Calculated properties

DFT-r2SCAN predicts that Sc2Ta (C2/m) has an average partial charge on scandium by Bader partitioning of 1.04 e and an average partial charge on tantalum by Bader partitioning of -2.08 e.

r²SCAN+U gives MnPbTeO₆ (#149) a Mn-projected spin moment magnitude from a calculation with spin-orbit coupling of 2.63 μ_B.

DFT-r2SCAN predicts that Au₃Sr₃Ba (#63) has a wavelength of the reflectance dip of 520 nm and a reflectivity at the bottom of the spectral dip of 59 %.

DFT-r2SCAN gives VTi₂Zr (#123) an average partial charge on zirconium by Bader partitioning of 0.04 e, an average partial charge on titanium by Bader partitioning of 0.40 e and an average partial charge on vanadium by Bader partitioning of -0.83 e.

DFT-r2SCAN predicts that WRhIr (P21/m) has an elastic stiffness constant C46 of -1.8 GPa.

DFT-r2SCAN gives Ti₂GeC (#166) a number of electrons in occupied 2p states per C atom of 3.4 and a C 2p-band center vs. E_F (occupied states) of -3.86 eV.

DFT-r2SCAN predicts that ZnZr₂Mg (#8) has a plasma energy ħω_p of 3.18 eV, a √⟨v_F²⟩ of 3.12 ×10⁵ m/s, a ρ_0 × λ of 16.1 ×10⁻¹⁶ Ω m², a lowest Drude plasma frequency of 2.91 eV, an ω_p,max of 3.57 eV and a resistivity–mean free path product along the best axis of 13.7 ×10⁻¹⁶ Ω m².

r²SCAN+rVV10 predicts that C₁₃H₂₄OS₂ (#4) has a dE_g/dP of 16.6 meV/GPa, a calculated volumetric deformation potential of the energy gap of -0.19 eV, a calculated slope of the minimum direct gap vs. ln(V/V_0) of -0.18 eV and a hydrostatic bulk modulus of 11.3 GPa.

DFT-r2SCAN predicts that EuTiO3 (I4/mcm) has an imaginary part of the dielectric constant due to interband transitions at 0.5 eV of 27, an imaginary part of the dielectric constant due to interband transitions at 0.75 eV of 15, an imaginary part of the dielectric constant due to interband transitions at 1 eV of 6.4, an imaginary part of the dielectric constant due to interband transitions at 1.25 eV of 3.3, an imaginary part of the dielectric constant due to interband transitions at 1.5 eV of 2.5 and an imaginary part of the dielectric constant due to interband transitions at 2 eV of 1.2.

DFT-r2SCAN gives Cu3Au-type Ir₃Nb an imaginary part of the dielectric constant due to interband transitions at 0.5 eV of 10, an imaginary part of the dielectric constant due to interband transitions at 0.75 eV of 22, an imaginary part of the dielectric constant due to interband transitions at 1 eV of 33, an imaginary part of the dielectric constant due to interband transitions at 1.25 eV of 38, an imaginary part of the dielectric constant due to interband transitions at 1.5 eV of 26 and an imaginary part of the dielectric constant due to interband transitions at 2 eV of 45.

r²SCAN+U predicts that FeMnFrF₆ (#74) has a N_V (300 K) of 6.4e+19 cm⁻³, a spacing between the uppermost valence band and the next one of like spin of 0.60 eV and a splitting between the highest spin-up and highest spin-down valence states of 2.77 eV.

r²SCAN+rVV10 predicts that PmPrTl₂Se₄ (#10) has a CBM effective mass of 0.79 mₑ.

r²SCAN+rVV10 gives C₂₀H₁₃F₃N₂O₂ (#2) an average QTAIM atomic volume of C of 10.3 Å^3, an average QTAIM atomic volume of H of 6.3 Å^3, an average QTAIM atomic volume of O of 15.3 Å^3, an average QTAIM atomic volume of N of 10.8 Å^3 and an average QTAIM atomic volume of F of 15.1 Å^3.

DFT-r2SCAN gives Sn₂Ni₄Mg₃ (#164) an EFG tensor eigenvalue V_zz for Sn of 4.07 ×10²¹ V/m² and a η of the EFG at Sn of 0.00.

DFT-r2SCAN predicts that SnBa₃As₄ (#62) has an electronic band gap at the r2SCAN level without SOC of 0.80 eV.

DFT-r2SCAN gives AlInPt₂ (#194) a real part ε_1 of the complex permittivity for 633 nm light of 0.79 and an imaginary relative permittivity (2nk) at 633 nm of 20.